{"compound": "polar orthorhombic (Pca21) HfO2 with La on 6.25% of the cation sites and compensating vacancies on 1.56% of the O sites, with the dopants filling adjacent cation planes in turn, normal to the polar phase's b axis", "system": "stress-free, Hf30La2O63 cell, uniform polarization reversal through the tetragonal structure", "method": "HSE06 on r2SCAN+rVV10 geometries", "remark": "not checked against measurements; the tetragonal structure is distorted", "activation barrier for ferroelectric switching [meV per formula unit]": 66.0}
{"compound": "Ca/Ta co-substituted Pca2₁ Hf0.5Zr0.5O2 (Ca on 3.12% of cation sites, Ta on 6.25% of cation sites)", "system": "stress-free, one quasi-random Zr15Hf14Ta2CaO64 cell, lowest unconstrained path found for polarization reversal in 32 formula units", "method": "r2SCAN+rVV10", "remark": "not checked against measurements", "activation barrier for ferroelectric switching [meV per formula unit]": 51.1}
{"compound": "polar orthorhombic (Pca21) HfO2 with Ce on 12.5% of the cation sites", "system": "(111) film at +2% biaxial strain, one quasi-random Hf28Ce4O64 cell, uniform polarization reversal through the tetragonal structure", "method": "DFT-LDA", "remark": "not checked against measurements", "activation barrier for ferroelectric switching [meV per formula unit]": 38.6, "ΔE(reversed − initial), same dopant site occupancy [meV per formula unit]": -2.8, "half the switched polarization along c [μC/cm²]": 46.2}
{"compound": "ZrO2:Ga (Pca2₁, 6.25% cation-site substitution, 1.56% of O sites vacant for charge balance)", "system": "(111) film at 0% biaxial strain, one quasi-random Zr30Ga2O63 cell, lowest unconstrained path found for polarization reversal in 32 formula units", "method": "HSE06 on r2SCAN+rVV10 geometries", "remark": "not checked against measurements", "activation barrier for ferroelectric switching [meV per formula unit]": 20.8}
{"compound": "ZrO2:Er (Pca2₁, 6.25% cation-site substitution, 1.56% of O sites vacant for charge balance)", "system": "(111) film at 0% biaxial strain, one quasi-random Zr30Er2O63 cell, lowest unconstrained path found for polarization reversal in 32 formula units", "method": "DFT (PBEsol)", "remark": "not checked against measurements", "activation barrier for ferroelectric switching [meV per formula unit]": 27.9}
{"compound": "polar o-Hf0.5Zr0.5O2 co-doped with cation-site Al (3.12%) and anion-site H (1.56%)", "system": "stress-free, one quasi-random Zr16Hf15AlO63H cell, uniform polarization reversal through the tetragonal structure", "method": "DFT-LDA", "remark": "not checked against measurements", "activation barrier for ferroelectric switching [meV per formula unit]": 51.1, "ΔE(reversed − initial), same dopant site occupancy [meV per formula unit]": 15.1, "half the switched polarization along c [μC/cm²]": 54.9}
{"compound": "Sc/Mo co-substituted Pca2₁ Hf0.5Zr0.5O2 (Sc on 12.5% of cation sites, Mo on 6.25% of cation sites)", "system": "stress-free, one quasi-random Hf13Zr13Sc4Mo2O64 cell, uniform polarization reversal with the polar and spacer layers swapping roles", "method": "DFT (PBEsol)", "remark": "not checked against measurements; another path to the same state is lower", "activation barrier for ferroelectric switching [meV per formula unit]": 62.1}
{"compound": "AlN (wurtzite), Mg content 16.7% and Hf content 16.7% of cation sites", "system": "(0001) film at +1% biaxial strain, one quasi-random Al32Mg8Hf8N48 cell, uniform polarization reversal through the layered hexagonal structure", "method": "HSE06 on r2SCAN+rVV10 geometries", "remark": "not checked against measurements", "activation barrier for ferroelectric switching [meV per formula unit]": 195.8}
{"compound": "Zn/W co-substituted Pca2₁ Hf0.5Zr0.5O2 (Zn on 3.12% of cation sites, W on 3.12% of cation sites)", "system": "stress-free, one quasi-random Hf15Zr15ZnWO64 cell, uniform polarization reversal with oxygen crossing the cation planes, through Pbcm", "method": "DFT-LDA", "remark": "not checked against measurements", "activation barrier for ferroelectric switching [meV per formula unit]": 143.6, "ΔE(reversed − initial), same dopant site occupancy [meV per formula unit]": 0.0, "half the switched polarization along c [μC/cm²]": 67.9}
{"compound": "Hf0.5Zr0.5O2:Ag (Pca2₁, 6.25% cation-site substitution, 4.69% of O sites vacant for charge balance)", "system": "stress-free, one quasi-random Hf15Zr15Ag2O61 cell, uniform polarization reversal with oxygen crossing the cation planes, through Pbcm", "method": "HSE06 on r2SCAN+rVV10 geometries", "remark": "not checked against measurements", "activation barrier for ferroelectric switching [meV per formula unit]": 191.4}
{"compound": "wurtzite GaN with Mg on 8.33% of the cation sites and Ti on 8.33% of the cation sites", "system": "(0001) film at -2% biaxial strain, one quasi-random Ga40Mg4Ti4N48 cell, uniform polarization reversal through the layered hexagonal structure", "method": "HSE06 on r2SCAN+rVV10 geometries", "remark": "not checked against measurements", "activation barrier for ferroelectric switching [meV per formula unit]": 571.7}
{"compound": "polar Pca2₁ phase of Hf0.25Zr0.75O2 with 6.25 cat.% Si", "system": "stress-free, one quasi-random Zr23Hf7Si2O64 cell, uniform polarization reversal through the tetragonal structure", "method": "DFT (PBEsol)", "remark": "not checked against measurements; a more distorted form of the stress-free polar phase is lower", "activation barrier for ferroelectric switching [meV per formula unit]": 21.3, "ΔE(reversed − initial), same dopant site occupancy [meV per formula unit]": 14.8, "half the switched polarization along c [μC/cm²]": 41.7}
{"compound": "Ba/Ta co-substituted Pca2₁ Hf0.5Zr0.5O2 (Ba on 3.12% of cation sites, Ta on 6.25% of cation sites)", "system": "stress-free, one quasi-random Zr15Hf14Ta2BaO64 cell, uniform polarization reversal with the polar and spacer layers swapping roles", "method": "r2SCAN+rVV10", "remark": "not checked against measurements", "activation barrier for ferroelectric switching [meV per formula unit]": 54.9, "ΔE(reversed − initial), same dopant site occupancy [meV per formula unit]": 0.3, "half the switched polarization along c [μC/cm²]": 53.8}
{"compound": "o-Hf0.5Zr0.5O2 (Pca2₁, polar)", "system": "(011) film at -3% biaxial strain, one quasi-random Hf16Zr16O64 cell, uniform polarization reversal with oxygen crossing the cation planes, through Pbcm", "method": "r2SCAN meta-GGA", "remark": "not checked against measurements", "activation barrier for ferroelectric switching [meV per formula unit]": 140.9, "half the switched polarization along c [μC/cm²]": 66.0}
{"compound": "Ge/Ti co-substituted Pca2₁ ZrO2 (Ge on 6.25% of cation sites, Ti on 6.25% of cation sites)", "system": "stress-free, one quasi-random Zr28Ge2Ti2O64 cell, uniform polarization reversal with oxygen crossing the cation planes, through Pbcm", "method": "r2SCAN+rVV10", "remark": "not checked against measurements; the polar phase is strongly distorted", "activation barrier for ferroelectric switching [meV per formula unit]": 131.6, "ΔE(reversed − initial), same dopant site occupancy [meV per formula unit]": 0.5, "half the switched polarization along c [μC/cm²]": 87.4}
{"compound": "polar orthorhombic (Pca21) Hf0.5Zr0.5O2 with Ca on 6.25% of the cation sites and Ta on 12.5% of the cation sites", "system": "stress-free, one quasi-random Hf13Zr13Ta4Ca2O64 cell, uniform polarization reversal through the tetragonal structure", "method": "DFT (PBEsol)", "remark": "not checked against measurements; the tetragonal structure is distorted", "activation barrier for ferroelectric switching [meV per formula unit]": 51.1, "ΔE(reversed − initial), same dopant site occupancy [meV per formula unit]": -13.3, "half the switched polarization along c [μC/cm²]": 53.5}
{"compound": "Zn0.67Mg0.33O (wurtzite), Ge content 4.17% of cation sites, compensating cation vacancies 4.17% of cation sites", "system": "stress-free, one quasi-random Zn28Mg16Ge2O48 cell, lowest unconstrained path found for polarization reversal in 48 formula units", "method": "r2SCAN+rVV10", "remark": "not checked against measurements", "activation barrier for ferroelectric switching [meV per formula unit]": 17.2}
{"compound": "polar orthorhombic (Pca21) ZrO2 with Sr on 6.25% of the cation sites and W on 6.25% of the cation sites", "system": "stress-free, one quasi-random Zr28Sr2W2O64 cell, uniform polarization reversal through the tetragonal structure", "method": "DFT-LDA", "remark": "not checked against measurements; probably an upper bound", "activation barrier for ferroelectric switching [meV per formula unit]": 17.7}
{"compound": "GaN (wurtzite), Mg content 16.7% and Zr content 16.7% of cation sites", "system": "(0001) film at -2% biaxial strain, one quasi-random Ga32Mg8Zr8N48 cell, lowest unconstrained path found for polarization reversal in 48 formula units", "method": "HSE06 on r2SCAN+rVV10 geometries", "remark": "not checked against measurements", "activation barrier for ferroelectric switching [meV per formula unit]": 83.3}
{"compound": "ZrO2:Nd (Pca2₁, 6.25% cation-site substitution, 1.56% of O sites vacant for charge balance)", "system": "(111) film at 0% biaxial strain, one quasi-random Zr30Nd2O63 cell, uniform polarization reversal through the tetragonal structure", "method": "r2SCAN+rVV10", "remark": "not checked against measurements", "activation barrier for ferroelectric switching [meV per formula unit]": 41.9, "ΔE(reversed − initial), same dopant site occupancy [meV per formula unit]": 30.5, "half the switched polarization along c [μC/cm²]": 47.0, "spontaneous polarisation normal to the film surface, P_s,⊥ [μC/cm²]": 27.4}
{"compound": "polar orthorhombic (Pca21) HfO2 with Ba on 6.25% of the cation sites and Nb on 12.5% of the cation sites", "system": "stress-free, one quasi-random Hf26Nb4Ba2O64 cell, lowest unconstrained path found for polarization reversal in 32 formula units", "method": "HSE06 on r2SCAN+rVV10 geometries", "remark": "not checked against measurements; the saddle is unconfirmed", "activation barrier for ferroelectric switching [meV per formula unit]": 4.0}
{"compound": "GaN (wurtzite), Ca content 4.17% and Ge content 4.17% of cation sites", "system": "stress-free, one quasi-random Ga44Ca2Ge2N48 cell, uniform polarization reversal through the layered hexagonal structure", "method": "HSE06 on r2SCAN+rVV10 geometries", "remark": "not checked against measurements", "activation barrier for ferroelectric switching [meV per formula unit]": 467.1}
{"compound": "AlN (wurtzite), B content 4.17% and Gd content 4.17% of cation sites", "system": "stress-free, one quasi-random Al44B2Gd2N48 cell, lowest unconstrained path found for polarization reversal in 48 formula units", "method": "DFT (PBEsol)", "remark": "not checked against measurements", "activation barrier for ferroelectric switching [meV per formula unit]": 76.6}
{"compound": "La/Ta co-substituted Pca2₁ ZrO2 (La on 6.25% of cation sites, Ta on 6.25% of cation sites)", "system": "(001) film at +2% biaxial strain, one quasi-random Zr28La2Ta2O64 cell, uniform polarization reversal with oxygen crossing the cation planes, through Pbcm", "method": "r2SCAN+rVV10", "remark": "not checked against measurements", "activation barrier for ferroelectric switching [meV per formula unit]": 137.1, "ΔE(reversed − initial), same dopant site occupancy [meV per formula unit]": -0.9, "half the switched polarization along c [μC/cm²]": 72.0}